DFT results

crystal	space group	case	functional	remark	E_f [eV]
rhombohedral ScInTe2	#160	V_{In}⁰, 28-atom supercell, referenced to the pure elements	LDA	doubtful: it includes the strain energy of another functional's geometry	0.3
monoclinic ordered CdS0.6Se0.4	#5	Se_{S}⁰ (site 1 of 2), 30-atom supercell, referenced to the pure elements	r2SCAN+D3(BJ)	doubtful: it includes the strain energy of another functional's geometry	0.2